Relaxed structures from a DFT study of the P vacancy at the P core of the Lomer edge dislocation in InP (F-43m)

They can include metastable forms and reference structures, such as a clean host or a free molecule. Learned potentials proposed many of the starting structures, and made any amorphous part.

The defect in the dipole's cell (In280P279, charge -2, net moment 0.4 μB), relaxed in r2SCAN:
559
Lattice="20.6708 -20.9767 -2.0937 20.6722 20.9767 2.0832 0 0 16.707" pbc="T T T"
In 20.742 -18.749 -0.009
P 18.781 -17.178 -0.004
P 22.894 -17.245 -0.009
In 21.274 -12.764 -0.006
In 25.407 -12.79 -0.011
In 17.203 -12.659 -0.013
In 13.129 -12.471 0
P 23.354 -11.252 -0.008
P 27.559 -11.331 -0.013
P 19.279 -11.21 -0.006
P 11.021 -11.115 0.004
P 15.225 -11.112 0.003
In 8.949 -6.929 0.004
In 13.087 -6.928 0.003
In 17.179 -6.843 0
In 21.191 -6.746 -0.006
In 25.351 -6.728 -0.01
In 29.586 -6.613 -0.018
In 33.781 -6.602 -0.025
P 11.018 -5.543 0.002
P 6.933 -5.443 0.002
P 15.103 -5.442 0
P 19.112 -5.235 -0.004
P 23.219 -5.227 -0.007
P 27.396 -5.167 -0.01
P 35.953 -5.127 -0.029
P 31.681 -5.009 -0.024
In 9.652 -1.233 0.001
In 12.387 -1.232 0
In 5.749 -0.851 -0.002
In 1.622 -0.765 -0.004
In 16.293 -0.848 -0.004
In 20.423 -0.766 -0.006
In 24.585 -0.742 -0.007
In 38.802 -0.725 -0.022
In 28.855 -0.54 -0.005
P 33.99 -1.862 1.867
In 29.896 2.59 1.933
In 36.054 -3.51 1.989
In 31.685 -3.376 2.021
P 20.249 -20.197 2.075
In 23.143 -15.774 2.082
In 19.031 -15.732 2.088
P 25.295 -14.299 2.079
P 21.132 -14.236 2.085
P 17.136 -14.076 2.09
In 19.289 -9.764 2.084
In 23.365 -9.752 2.082
In 27.554 -9.776 2.074
In 31.692 -9.776 2.069
In 11.018 -9.713 2.093
In 15.21 -9.71 2.092
P 8.922 -8.337 2.092
P 13.115 -8.337 2.091
P 17.261 -8.266 2.089
P 21.303 -8.225 2.083
P 25.446 -8.247 2.08
P 29.619 -8.182 2.067
In 11.017 -4.135 2.092
In 7.062 -4.028 2.093
In 14.973 -4.026 2.091
In 18.88 -3.772 2.086
In 22.991 -3.744 2.086
In 27.239 -3.649 2.078
P 9.068 -2.584 2.09
P 12.966 -2.584 2.09
P 5.26 -2.284 2.086
P 16.774 -2.282 2.084
P 20.854 -2.221 2.081
P 25.005 -2.207 2.079
P 38.36 -2.182 2.059
P 29.292 -2.085 2.052
In 8.518 2.014 2.085
In 13.529 2.016 2.084
In 4.239 2.19 2.087
In 17.81 2.191 2.083
In 21.983 2.224 2.085
In 26.066 2.268 2.076
In 37.366 2.259 2.068
P 11.024 3.221 2.082
P 6.48 3.623 2.084
P 15.568 3.624 2.081
P 19.829 3.73 2.083
P 23.951 3.784 2.086
P 27.838 4.027 2.085
P 35.646 4.088 2.07
P 31.619 4.406 2.058
In 8.95 8.031 2.08
In 13.097 8.032 2.078
In 17.308 8.191 2.078
In 21.441 8.215 2.081
In 25.51 8.314 2.085
In 29.596 8.488 2.074
P 11.023 9.63 2.076
P 15.156 9.651 2.075
P 19.359 9.732 2.078
P 23.437 9.768 2.083
P 27.498 9.851 2.085
In 25.529 14.131 2.085
In 21.511 14.238 2.08
In 17.337 14.283 2.074
P 23.596 15.741 2.082
P 19.482 15.761 2.076
In 33.515 2.902 2.371
In 29.594 -6.608 4.145
In 33.789 -6.592 4.136
P 35.943 -5.084 4.089
P 31.69 -4.994 4.107
In 34.45 -0.656 4.09
In 20.713 -18.758 4.167
P 22.872 -17.252 4.167
P 18.741 -17.2 4.169
In 21.27 -12.767 4.175
In 25.405 -12.79 4.167
In 17.205 -12.652 4.186
In 13.12 -12.485 4.178
P 23.351 -11.254 4.171
P 27.557 -11.332 4.162
P 19.28 -11.207 4.177
P 11.019 -11.118 4.182
P 15.216 -11.12 4.178
In 8.949 -6.936 4.185
In 13.085 -6.934 4.183
In 17.177 -6.847 4.181
In 21.189 -6.747 4.174
In 25.354 -6.727 4.169
P 11.017 -5.547 4.18
P 6.934 -5.447 4.181
P 15.101 -5.446 4.179
P 19.11 -5.238 4.175
P 23.22 -5.23 4.173
P 27.4 -5.165 4.166
In 9.649 -1.229 4.176
In 12.388 -1.227 4.176
In 1.579 -0.763 4.17
In 5.73 -0.849 4.174
In 16.308 -0.846 4.172
In 20.459 -0.764 4.169
In 24.669 -0.73 4.164
In 28.94 -0.651 4.156
In 38.709 -0.719 4.151
P 7.94 0.62 4.173
P 14.099 0.621 4.172
P 3.767 0.742 4.172
P 18.273 0.742 4.17
P 22.461 0.775 4.17
P 26.671 0.84 4.165
P 36.706 0.856 4.152
P 32.767 1.329 4.215
P 30.548 1.383 4.172
In 11.024 4.819 4.171
In 6.667 5.117 4.173
In 15.38 5.118 4.17
In 19.576 5.204 4.171
In 23.694 5.243 4.173
In 27.699 5.466 4.158
In 35.714 5.514 4.184
In 31.679 5.78 4.155
P 8.927 6.461 4.169
P 13.119 6.462 4.167
P 17.423 6.68 4.168
P 21.588 6.741 4.171
P 25.604 6.878 4.172
P 29.586 7.11 4.175
P 33.785 7.101 4.166
In 15.154 11.21 4.16
In 19.337 11.239 4.165
In 23.419 11.216 4.172
In 27.505 11.257 4.174
P 25.453 12.705 4.173
P 13.088 12.804 4.155
P 17.253 12.751 4.157
P 21.404 12.758 4.168
In 19.7 17.246 4.167
In 23.823 17.202 4.173
P 21.849 18.757 4.165
In 27.557 -9.775 6.247
In 31.695 -9.774 6.241
P 29.622 -8.179 6.235
In 36.115 -3.637 6.223
In 31.685 -3.489 6.227
P 38.347 -2.192 6.24
P 34.022 -2.086 6.206
P 15.156 9.652 6.249
In 17.322 14.302 6.226
P 20.241 -20.203 6.255
In 23.133 -15.778 6.256
In 19.01 -15.743 6.262
P 25.288 -14.302 6.254
P 21.117 -14.246 6.258
P 17.111 -14.094 6.268
In 19.287 -9.764 6.268
In 23.366 -9.751 6.257
In 11.018 -9.724 6.279
In 15.202 -9.724 6.275
P 8.925 -8.345 6.273
P 13.112 -8.343 6.271
P 17.253 -8.274 6.267
P 21.302 -8.226 6.263
P 25.448 -8.247 6.256
In 11.019 -4.133 6.266
In 7.063 -4.024 6.267
In 14.975 -4.022 6.265
In 18.888 -3.768 6.261
In 23.006 -3.736 6.258
In 27.255 -3.649 6.254
P 9.07 -2.582 6.265
P 12.968 -2.581 6.264
P 5.259 -2.283 6.263
P 16.779 -2.281 6.261
P 20.866 -2.219 6.259
P 25.029 -2.201 6.257
P 29.347 -2.1 6.255
In 8.509 2.013 6.261
In 13.533 2.015 6.26
In 4.222 2.187 6.262
In 17.82 2.189 6.258
In 21.999 2.219 6.259
In 26.086 2.25 6.257
In 37.299 2.252 6.252
In 29.911 2.751 6.27
In 33.459 2.752 6.31
P 11.022 3.219 6.259
P 6.468 3.62 6.26
P 15.575 3.622 6.258
P 19.841 3.727 6.258
P 23.97 3.776 6.26
P 27.802 4.064 6.269
P 35.574 4.061 6.259
P 31.687 4.468 6.276
In 8.949 8.031 6.256
In 13.097 8.033 6.254
In 17.308 8.192 6.254
In 21.441 8.215 6.259
In 25.51 8.311 6.261
In 29.589 8.494 6.273
P 11.022 9.63 6.251
P 19.358 9.732 6.253
P 23.437 9.767 6.26
P 27.492 9.855 6.267
In 25.534 14.121 6.268
In 21.511 14.236 6.258
P 23.6 15.734 6.261
P 19.482 15.76 6.254
In 20.71 -18.757 8.346
P 22.872 -17.253 8.344
P 18.736 -17.205 8.347
In 21.27 -12.765 8.342
In 25.407 -12.789 8.34
P 23.351 -11.254 8.343
P 27.56 -11.329 8.336
In 21.195 -6.741 8.348
In 25.357 -6.724 8.343
In 29.585 -6.634 8.332
In 33.796 -6.628 8.325
P 19.114 -5.235 8.348
P 23.227 -5.223 8.346
P 27.408 -5.165 8.342
P 35.969 -5.154 8.316
P 31.688 -5.045 8.32
In 1.575 -0.763 8.349
In 16.311 -0.846 8.349
In 20.465 -0.763 8.348
In 24.676 -0.732 8.348
In 38.703 -0.728 8.335
In 28.952 -0.644 8.348
In 34.43 -0.642 8.309
P 7.939 0.62 8.35
P 14.101 0.62 8.348
P 18.278 0.742 8.347
P 22.469 0.774 8.348
P 26.681 0.837 8.35
P 36.698 0.841 8.34
In 11.023 4.819 8.346
In 6.663 5.115 8.348
In 15.382 5.118 8.345
In 19.58 5.203 8.346
In 23.7 5.238 8.35
P 8.925 6.46 8.345
P 13.12 6.463 8.343
P 17.426 6.68 8.343
P 21.593 6.738 8.346
In 15.158 11.212 8.332
In 19.335 11.245 8.334
P 13.092 12.808 8.319
P 17.252 12.761 8.317
P 21.408 12.756 8.346
In 23.822 17.207 8.346
In 19.701 17.25 8.341
P 21.845 18.759 8.343
In 17.195 -12.671 8.365
In 13.118 -12.498 8.388
P 19.27 -11.218 8.352
P 11.022 -11.125 8.37
P 15.213 -11.129 8.365
In 8.951 -6.931 8.357
In 13.087 -6.93 8.356
In 17.18 -6.843 8.351
P 11.019 -5.543 8.354
P 6.935 -5.444 8.354
P 15.103 -5.442 8.353
In 9.65 -1.228 8.353
In 12.389 -1.227 8.353
In 5.728 -0.848 8.351
P 3.763 0.741 8.35
P 30.572 1.379 8.37
P 32.801 1.371 8.39
In 27.695 5.486 8.365
In 35.686 5.484 8.361
In 31.694 5.798 8.387
P 25.598 6.886 8.356
P 29.591 7.114 8.372
P 33.795 7.116 8.361
In 23.423 11.213 8.351
In 27.515 11.239 8.373
P 25.463 12.694 8.358
P 20.246 -20.201 10.433
In 23.144 -15.773 10.428
In 19.028 -15.726 10.424
P 25.296 -14.298 10.428
P 21.133 -14.235 10.429
P 17.105 -14.109 10.449
In 19.291 -9.764 10.436
In 23.366 -9.752 10.431
In 27.555 -9.779 10.428
In 31.694 -9.779 10.424
In 15.211 -9.711 10.445
P 8.924 -8.336 10.447
P 13.117 -8.336 10.445
P 17.263 -8.266 10.439
P 21.305 -8.225 10.433
P 25.449 -8.248 10.429
P 29.62 -8.185 10.426
In 11.02 -4.133 10.442
In 7.063 -4.023 10.442
In 14.976 -4.022 10.44
In 18.889 -3.768 10.437
In 23.007 -3.735 10.435
In 27.257 -3.652 10.433
In 36.122 -3.646 10.413
In 31.683 -3.499 10.415
P 9.07 -2.581 10.441
P 12.969 -2.581 10.441
P 5.259 -2.282 10.44
P 16.78 -2.281 10.437
P 20.867 -2.219 10.437
P 25.031 -2.202 10.438
P 38.346 -2.194 10.427
P 29.35 -2.107 10.433
P 34.02 -2.115 10.387
In 8.51 2.013 10.438
In 13.534 2.015 10.436
In 4.222 2.187 10.439
In 17.822 2.189 10.435
In 22.001 2.22 10.437
In 26.09 2.249 10.447
In 37.288 2.242 10.45
P 11.023 3.22 10.434
P 6.469 3.62 10.437
P 15.576 3.622 10.434
P 19.842 3.727 10.435
P 23.973 3.775 10.438
P 35.571 4.055 10.448
In 8.951 8.033 10.431
In 13.099 8.036 10.429
In 17.31 8.194 10.429
In 21.441 8.218 10.432
P 11.024 9.634 10.426
P 15.157 9.657 10.424
P 19.359 9.738 10.426
P 23.442 9.765 10.44
In 25.532 14.13 10.438
In 21.513 14.24 10.433
In 17.35 14.263 10.42
P 23.598 15.741 10.434
P 19.483 15.761 10.429
In 11.021 -9.711 10.452
In 29.922 2.735 10.49
In 33.462 2.736 10.518
P 27.813 4.056 10.453
P 31.693 4.457 10.486
In 25.516 8.311 10.451
In 29.617 8.449 10.501
P 27.519 9.827 10.463
In 20.743 -18.751 12.513
P 18.791 -17.175 12.511
P 22.897 -17.245 12.517
In 21.274 -12.765 12.52
In 25.408 -12.79 12.518
In 17.208 -12.662 12.526
In 13.13 -12.473 12.539
P 23.355 -11.253 12.52
P 27.56 -11.332 12.517
P 19.28 -11.21 12.525
P 11.021 -11.115 12.539
P 15.228 -11.114 12.533
In 8.951 -6.929 12.534
In 13.088 -6.927 12.532
In 17.181 -6.844 12.527
In 21.192 -6.746 12.521
In 25.354 -6.728 12.518
In 29.588 -6.621 12.517
In 33.791 -6.609 12.513
P 11.019 -5.542 12.531
P 6.934 -5.443 12.53
P 15.105 -5.442 12.529
P 19.114 -5.235 12.524
P 23.222 -5.229 12.519
P 27.401 -5.167 12.52
P 35.96 -5.127 12.525
P 31.685 -5.021 12.526
In 9.65 -1.229 12.53
In 12.389 -1.227 12.53
In 1.577 -0.763 12.528
In 5.731 -0.848 12.528
In 16.309 -0.846 12.526
In 20.461 -0.764 12.526
In 24.672 -0.73 12.531
In 28.957 -0.652 12.538
In 34.39 -0.663 12.484
In 38.695 -0.714 12.52
P 7.941 0.62 12.527
P 14.1 0.621 12.525
P 3.767 0.742 12.528
P 18.274 0.742 12.524
P 22.463 0.773 12.525
P 26.676 0.834 12.533
P 36.691 0.845 12.539
In 11.026 4.821 12.52
In 6.669 5.117 12.523
In 15.383 5.12 12.52
In 19.581 5.206 12.521
In 23.704 5.243 12.524
P 8.929 6.463 12.52
P 13.122 6.465 12.518
P 17.426 6.682 12.518
P 21.594 6.741 12.52
P 25.618 6.874 12.536
In 15.159 11.207 12.517
In 19.339 11.237 12.52
In 23.42 11.215 12.526
In 27.506 11.258 12.533
P 17.257 12.749 12.518
P 25.454 12.706 12.526
P 13.092 12.8 12.517
P 21.406 12.757 12.52
In 19.7 17.249 12.519
In 23.822 17.208 12.522
P 21.845 18.758 12.521
P 30.572 1.359 12.574
P 32.792 1.356 12.599
In 35.682 5.448 12.569
In 27.717 5.465 12.561
P 29.664 7.034 12.585
P 33.79 7.083 12.557
In 31.755 5.652 12.679
P 20.314 -20.191 14.606
In 23.146 -15.773 14.607
In 19.032 -15.725 14.605
P 25.298 -14.298 14.607
P 21.136 -14.234 14.611
P 17.116 -14.097 14.612
In 19.292 -9.763 14.613
In 23.366 -9.752 14.609
In 27.555 -9.777 14.605
In 31.692 -9.777 14.601
In 11.021 -9.709 14.623
In 15.212 -9.709 14.619
P 8.923 -8.335 14.623
P 13.117 -8.334 14.621
P 17.264 -8.265 14.617
P 21.306 -8.224 14.612
P 25.448 -8.248 14.608
P 29.619 -8.183 14.604
In 11.019 -4.133 14.62
In 7.063 -4.025 14.619
In 14.974 -4.024 14.617
In 18.883 -3.771 14.613
In 22.993 -3.744 14.608
In 27.246 -3.648 14.61
In 36.085 -3.576 14.615
In 31.678 -3.425 14.609
P 9.069 -2.582 14.618
P 12.968 -2.582 14.618
P 5.261 -2.282 14.618
P 16.776 -2.281 14.615
P 20.857 -2.221 14.614
P 25.009 -2.209 14.615
P 38.359 -2.191 14.605
P 29.303 -2.09 14.639
P 34.008 -2.007 14.642
In 8.519 2.014 14.613
In 13.531 2.016 14.612
In 4.241 2.19 14.612
In 17.814 2.192 14.609
In 21.992 2.225 14.609
In 26.084 2.267 14.62
In 37.345 2.315 14.613
P 11.025 3.222 14.61
P 6.482 3.624 14.612
P 15.571 3.624 14.609
P 19.834 3.73 14.61
P 23.964 3.782 14.611
P 27.859 4.024 14.634
P 35.493 3.982 14.618
In 8.951 8.031 14.609
In 13.098 8.033 14.607
In 17.309 8.191 14.608
In 21.442 8.215 14.61
In 25.512 8.312 14.62
In 29.593 8.486 14.629
P 11.024 9.63 14.607
P 15.157 9.652 14.606
P 19.36 9.732 14.608
P 23.438 9.767 14.614
P 27.498 9.851 14.62
In 25.531 14.131 14.614
In 21.513 14.236 14.608
In 17.338 14.277 14.61
P 23.597 15.74 14.61
P 19.483 15.757 14.604
P 31.845 4.214 14.733
In 29.933 2.617 14.793
In 33.538 2.32 14.981
In 34.356 -0.109 16.491
In 35.69 5.475 16.633
P 7.952 0.622 16.703
P 14.091 0.622 16.702
P 3.796 0.745 16.703
P 18.251 0.745 16.7
P 22.41 0.777 16.701
P 26.547 0.826 16.703
P 36.877 0.876 16.688
P 30.678 1.159 16.729
In 11.025 4.82 16.699
In 6.67 5.117 16.701
In 15.381 5.118 16.698
In 19.577 5.205 16.699
In 23.698 5.243 16.7
In 27.697 5.462 16.709
In 31.722 5.755 16.668
P 8.929 6.462 16.699
P 13.12 6.463 16.696
P 17.424 6.681 16.697
P 21.59 6.74 16.699
P 25.607 6.879 16.707
P 29.613 7.077 16.705
P 33.801 7.111 16.709
In 15.156 11.208 16.695
In 19.338 11.238 16.697
In 23.419 11.216 16.702
In 27.504 11.261 16.706
P 17.255 12.749 16.696
P 25.452 12.708 16.703
P 13.089 12.801 16.693
P 21.404 12.757 16.698
In 19.703 17.245 16.691
In 23.823 17.206 16.699
P 21.849 18.758 16.7
